DFT results

| Compound | Space group | Case | Method | Remark | Result | experiment |
|---|---|---|---|---|---|---|
| orthorhombic ordered MgZn0.5Cd0.5PtO4 | Imm2, #44 | - | SevenNet-l3i5 (machine-learned potential) | - | bulk modulus 131 GPa | - |
| wolframite-type TaScO4 | P2/c, #13 | uniaxial [100] strain of +2% | r²SCAN+D3(BJ) | - | calculated smallest direct gap 4.657 eV | - |
| monoclinic ordered Mg0.25Zn0.75S0.5Te0.5 | C2, #5 | uniaxial [100] strain of +1.6% | evGW0@r²SCAN | - | calculated smallest direct gap 3.072 eV | - |
| CsCl-type CdLa | Pm-3m, #221 | - | BEEF-vdW | - | density of states within about 0.2 eV of the Fermi level 1.435 states/eV per atom; mean Fermi velocity 2.735 10⁵ m/s; Drude plasma energy (mean over directions) 3.695 eV; resistivity times mean free path, ρλ (mean over directions) 14.01 10⁻¹⁶ Ω m² | - |
| tetragonal Ti-Pt-Ni compound TiPt2Ni | P4/mmm, #123 | using the ZrPt2Ni cell parameters | optPBE-vdW | - | lowest optical phonon at the zone centre (negative if imaginary) 51.61 cm⁻¹ | - |
| orthorhombic BaTiO3 (barium titanium oxide) | Amm2, #38 | +3% [010]/[001] shear strain | optPBE-vdW | - | calculated smallest direct gap 2.574 eV | unstrained BaTiO3 (tetragonal, P4mm): smallest direct gap = 3.05 eV (single crystal, 298 K, from k^2 extrapolation, optical absorption edge) |
| Ti | P6/mmm | -0.75% uniaxial strain along [0001] | r²SCAN | - | lowest optical phonon at the zone centre (negative if imaginary) 151.7 cm⁻¹ | - |
| tetragonal ordered PdIn0.5Al0.5 | P4/mmm, #123 | - | GGA-PBEsol | doubtful | mean Fermi velocity 8.044 10⁵ m/s | - |